Calculated properties

compound, space group, method, remark, B/G ratio, P-wave velocity VP [km s⁻¹], transverse elastic wave velocity vt [km s⁻¹], vm [km s⁻¹], ΘD [K], theoretical minimum κL [W/(m·K)]
YBi2Cu2O4S2, I4/mmm, r²SCAN+rVV10, "metallic, and in good metals electrons carry most of the heat", 1.84, 4.42, 2.48, 2.76, 328, 0.83